Calculated properties

Crystal	Space group	System	Theory	Result
Zn₈GeSi₇Sb₁₆	I-4, No. 82	-	HSEsol	magnetic moment per atom 0.0 Bohr magnetons per atom
Zr₆ON	R32, No. 155	-	r2SCAN	G 66 GPa; Young's modulus E 171 GPa
Zr₃ZnGa₃	Cmcm, No. 63	(113) face	r2SCAN	electron work function 4.3 eV
Fe2Co3	I4/mmm	(001) surface	r2SCAN	surface energy γ 2.8 J m⁻²